| formula | space group | system | method | remark | heat of formation [eV atom⁻¹] | measured |
|---|---|---|---|---|---|---|
| Tl₂InSbS₄ | I4̄2m | - | PET-MAD-S 1.6 (machine-learned potential) | - | -0.4 | - |
| YSc₂N₃ | P3̄m1 | - | r²SCAN | doubtful: it includes the strain energy of another functional's geometry | -2.1 | - |
| In₃Al₃P₂Sb₄ | Cm | - | r²SCAN | doubtful: it includes the strain energy of another functional's geometry | -0.2 | - |
| TaNbMo₂S₈ | - | 2D sheet | GGA-PBE | - | -1.0 | - |
| Td-WSe₂ | - | - | PBE+D3(BJ) | - | -0.5 | WSe2 (P63/mmc): formation enthalpy = -185.5 kJ/mol (powder, 298.15 K, fluorine combustion calorimetry) |
| ordered Si₀.₅Ge₀.₅O₂ | P2₁ | - | GGA-PBE | - | -2.1 | - |
| CaY₂TeSe₃ | Pm | - | PET-OMat-S (machine-learned potential) | - | -1.8 | - |
| Mg2CdO3 | Immm | - | revPBE | doubtful: it includes the strain energy of another functional's geometry | -2.0 | - |
| FeCo₂Ni₂ | I4/mmm | - | GGA-PBE | - | 0.0 | - |
| In₂Ga₄P₂Sb₃As | P1 | - | LDA | - | -0.2 | - |
| Bi₂InSbTe₆ | Pm | 2D sheet, 1-layer | MACE-MPA-0+D3(BJ) (machine-learned potential) | - | -0.1 | - |
| Pb₂GeSi₃C₆ | P31m | - | LAK | doubtful: it includes the strain energy of another functional's geometry | 0.6 | - |
| Zr₂Sn₂S₄TeSe₃ | - | 2D sheet | PET-OMAD-S (machine-learned potential) | - | -0.8 | - |
| Sc₄Al₃Ru | Im3̄m | - | GGA-PBE | - | -0.5 | - |
| MgCdGe₂P₄ | I4̄ | - | vdW-DF-cx | - | -0.2 | - |
| Ga4SeS3 | Cm | sheet, 1 layer | PBEsol+D3(BJ) | doubtful: it includes the strain energy of another functional's geometry | -0.6 | - |
| Ti4MoWNi2Si8 | Cm | - | GGA-PBEsol | - | -0.5 | - |
| MoSeTe | P6₃mc | 2D sheet, 1-layer | LDA | doubtful: it includes the strain energy of another functional's geometry | -0.4 | - |
| zincblende InP | - | - | GGA-PBEsol | doubtful: it includes the strain energy of another functional's geometry | -0.2 | formation enthalpy = -88.7 kJ/mol (298 K) |
| RuPtGeSi | P2₁ | - | PET-OMat-S (machine-learned potential) | - | -0.4 | - |
| Rh₃Al | P6₃/mmc | - | GGA-PBEsol | - | -0.5 | - |
| FePtNi₂ | Pmmm | - | GGA-PBE | - | -0.1 | - |
| Li₄GeO₄ | Cmcm | - | LDA | - | -2.3 | - |
| GeBi2Te4 | R-3m | sheet, 1 layer | LDA | - | -0.1 | - |
| alpha-cristobalite GeO₂ | P4₁2₁2 | - | PBE+D3(BJ) | doubtful: it includes the strain energy of another functional's geometry | -1.6 | GeO2 (phase not stated): formation enthalpy = -538 kJ/mol (298 K) |
| Sn₅GeC₆ | P31m | - | LDA | - | 0.7 | - |
| NaLi5MnCl8 | Immm | - | RPBE | doubtful: it includes the strain energy of another functional's geometry | -1.6 | - |
| Ba₃SrBiSb | Imm2 | - | SevenNet-0 (machine-learned potential) | - | -0.9 | - |
| LiMgVO₄ | Cmcm | - | GGA-PBE | - | -2.6 | - |
| Sr₂HfZrO₆ | I4/m | - | GGA-PBEsol | doubtful: it includes the strain energy of another functional's geometry | -3.4 | - |
| Na₄TeSeO₆ | P3 | - | r²SCAN | doubtful: it includes the strain energy of another functional's geometry | -1.6 | - |
| Ca2ScVO6 | I4/m | - | GGA-PBE | - | -2.9 | - |